Calculations on Sb3Mo on amorphous HfSiO4 with r²SCAN with HSE06 band edges (remark: a learned potential made the glass; doubtful) yield a hole barrier height of 4.32 eV.